When CsNaHgSe2 [I-4m2] is calculated with GGA-PBEsol, the second-order elastic constant C13 is 12.82 GPa, the second-order elastic constant C33 is 28.77 GPa, the second-order elastic constant C44 is 9.66 GPa, the isotropic Poisson ratio (VRH) is 0.264, the polycrystalline longitudinal sound velocity is 2.556 km s⁻¹ and the polycrystalline transverse sound velocity is 1.448 km s⁻¹.